DFT-r2SCAN gives a sheet of SnGeSe2 [P21/c] (1 layer) a calculated band gap of 1.51 eV.
HISS gives the tetragonal BaAl$_{2}$Te$_{4}$(100) surface [P4/nbm, tetragonal] (16.9 Å slab) an electron affinity of 3.46 eV.
DFT-PBEsol predicts that monoclinic ZrSnGeSiO$_{8}$ [Pm, monoclinic] has a bulk modulus of 227 GPa.
HISS gives the trigonal K$_{2}$Pb$_{2}$AsSb(11$\bar{2}$0) surface [P3m1, trigonal] (8.8 Å slab) (remark: doubtful: it includes the strain energy of another functional's geometry) a surface energy of 0.39 J/m2.